When a neutral vacant Mo site in Mo₃S₃I (space group R3̄) (28-atom cell, from the pure elements) is calculated with MACE-MPA-0 (machine-learned potential), the formation energy is 1.8 eV. We ran hybrid DFT (HSE06) on the TiRu₅Al₄(110) surface (space group P4/mmm) (4.2 Å film) and found that its calculated VBM–CBM gap is 0.0 eV. When Al4PAs3 (space group P3m1) is calculated with DFT-PBEsol, the average electron effective mass is 0.35 m₀. We ran DFT-PBEsol on InB4Sb5 (space group Cm) and found that its a-axis length is 6.642 angstrom, its lattice constant b is 19.74 angstrom and its c-axis length is 3.748 angstrom. When substitutional Sn on the Y site in YAlO₃ (space group Pnma) (1 in 8) is calculated with mBEEF (remark: doubtful: it includes the strain energy of another functional's geometry), the ΔE_sub is 7.6 eV. When CoAl3 (space group P42/mnm) is calculated with DFT (LDA), the density of states within about 0.4 eV of the Fermi energy is 0.314 states/eV per atom. When the BaPdP(110) surface (space group I4₁md) (12.4 Å film) is calculated with hybrid DFT (HSE06), the density of states within about 0.2 eV of the Fermi energy is 0.412 states/eV per atom. We ran DFT (LDA) on the Au₆GeBi₂(0001) surface (space group P3̄m1) (12.3 Å film) (remark: doubtful) and found that its density of states within about 0.2 eV of the Fermi energy is 0.345 states/eV per atom. When Y₂FeAl₄Ga₂ (space group I4/mmm) is calculated with DFT-PBEsol, the mass per unit volume is 5.019 g/cc, the average nearest-neighbor distance is 2.517 angstrom, the a-axis length is 6.070 angstrom, the c-axis length is 8.640 angstrom, the Ga–neighbour distance averaged over the 5 closest atoms is 2.664 angstrom and the Al–neighbour distance averaged over the 5 closest atoms is 2.659 angstrom. We ran DFT (r2SCAN) on the TiNbCN(001) surface (space group C2/m) (15.5 Å film) and found that its average nearest-neighbor distance is 2.069 angstrom, its film thickness (nucleus to nucleus) is 14.67 angstrom and its min. internuclear distance is 1.903 angstrom. We ran DFT (r2SCAN) on a (11-20) film of LaZrPd2Sb2 (about 9 Å thick (on the ordered crystal's own axes), with Ce for the outermost La) and found that its calculated VBM–CBM gap is 0.0 eV. When the LiCdPSe₄(100) surface (space group I4̄) (6.2 Å film) is calculated with hybrid DFT (HSE06), the average nearest-neighbor distance is 2.287 angstrom, the film thickness (nucleus to nucleus) is 5.841 angstrom and the min. internuclear distance is 2.129 angstrom. We ran DFT (r2SCAN) on substitutional Cd on the Ag site in SrAgCuSi₂ (space group I4̄m2) (1 in 5) and found that its a-axis length is 4.285 angstrom, its c-axis length is 10.32 angstrom, its average of the 4 shortest interatomic distances from the doping site is 2.611 angstrom and its volumetric strain based on volume per atom is 1.004 %. We ran HSEsol+SOC on the TaNbMo₂(110) surface (space group P4/mmm) (4.5 Å film) (remark: doubtful: it includes the strain energy of another functional's geometry) and found that its E_surf is 3.2 J/m^2. We ran r²SCAN+D3(BJ)-ATM on substitutional C on the O site (site 2 of 2) in CaIrO3-type MgSiO₃ (1 in 36) and found that its calculated largest E_g near the Fermi energy is 2.696 eV and its calculated HOMO-LUMO energy gap ΔE_HL is 2.234 eV. Experiment gives undoped MgSiO3 (enstatite, Pbca) a band gap of 8.8 eV (300 K, normal-incidence specular reflectance). When the (10-10) surface of Sc4Ru3Ga (space group R-3m) (5.2 Å film) is calculated with HSEsol, the density of states within about 0.2 eV of the Fermi energy is 0.389 states/eV per atom. When the delafossite SmCuO₂(112̄0) surface (3.6 Å film) is calculated with DFT-PBEsol, the net magnetization is 1.2 μ_B/atom. We ran hybrid DFT (HSE06) on a neutral vacant Zn site (site 2 of 3) in Ca₂MgZn₄Al₃ (space group P4̄m2) (30-atom cell, from the pure elements) (remark: doubtful: it includes the strain energy of another functional's geometry) and found that its formation energy is 0.8 eV. We ran DFT (r2SCAN) on the (100) surface of Si2CGe (space group Fmm2) (7.0 Å film) and found that its average nearest-neighbor distance is 1.891 angstrom, its film thickness (nucleus to nucleus) is 5.916 angstrom and its min. internuclear distance is 1.788 angstrom. We ran PET-OMat-S (machine-learned potential) on the CdZnS₂(100) surface (space group P4̄m2) (13.8 Å film) and found that its E_surf is 0.4 J/m^2. We ran PBEsol+D3(BJ) on the (100) surface of SrAgTeF (space group P4/nmm) (10.7 Å film) and found that its EA is 2.7 eV. We ran DD-RSH-CAM on NaCaYF₆ (space group P3) and found that its calculated largest E_g near the Fermi energy is 13.51 eV and its calculated HOMO-LUMO energy gap ΔE_HL is 13.51 eV. When a 2D sheet of As₂O₃ is calculated with hybrid DFT (HSE06), the a-axis length is 4.654 angstrom, the lattice constant b is 8.301 angstrom and the thickness between the outermost atoms is 2.093 angstrom. We ran hybrid DFT (HSE06) on substitutional Ba on the K site in a sheet of KOsOBr₄ (1 in 4) and found that its largest on-site spin moment is 0.109 μB. We ran hybrid DFT (HSE06) on substitutional Cd on the Ga site in Ca₂InGaN₂ (space group P4mm) (1 in 4) (remark: doubtful) and found that its density of states within about 0.4 eV of the Fermi energy is 0.146 states/eV per atom. We ran PET-OMat-S (machine-learned potential) on NiAu₄Zn₃ (space group P4/mmm) and found that its arithmetic mean of the Voigt and Reuss shear moduli is 18.25 GPa, its Young's modulus (Voigt–Reuss–Hill average) is 52.12 GPa, its C11 is 122.7 GPa, its C12 is 119.4 GPa, its C13 is 117.7 GPa and its C33 is 128.1 GPa. We ran DFT (r2SCAN) on Zr₂MoB₆ (space group P6/mmm) and found that its a-axis length is 5.362 angstrom, its c-axis length is 3.524 angstrom, its mass per unit volume is 6.497 g/cc, its average nearest-neighbor distance is 2.010 angstrom and its min. internuclear distance is 1.760 angstrom. We ran DFT (r2SCAN) on RbMgSb (space group P4/nmm) and found that its volume per atom is 34 Å3/atom. When Yb₂Pd₅Pt (space group I4/mmm) is calculated with PET-OMat-S (machine-learned potential), the ΔE_f is -0.9 eV per atom. We ran hybrid DFT (HSE06) on substitutional Ag on the Al site (site 1 of 2) in D022 VAl₃ (space group I4/mmm) (1 in 27) and found that its ΔE_sub is 1.8 eV. We ran DFT-PBEsol on a neutral vacant Hf site in Hf₂GaC (space group R3̄m) (28-atom cell) and found that its density of states within about 0.4 eV of the Fermi energy is 0.427 states/eV per atom. We ran DFT (r2SCAN) on the NbCrTe₅(010) surface (space group P2₁/m) (9.6 Å film) and found that its E_surf is 0.6 J/m^2.